First-principles data

Task: estimate the PBE+D3(BJ) result for monoclinic titanium tetrachloride [#13].
Answer: lowest zone-centre optic mode frequency (negative when imaginary) 46.33 cm-1, orientationally averaged electronic relative permittivity ε_r,∞ 3.981 and zero-frequency electronic refractive index (directional average) 1.995

Q: What does PBEsol give for rhombohedral germanium monosulfide [#160] (uniaxial ε_[0001] = +2%, ε_⊥ = 0) (remark: doubtful)?
A: The distance from germanium to the furthest atom in its first coordination sphere is 2.877 Å.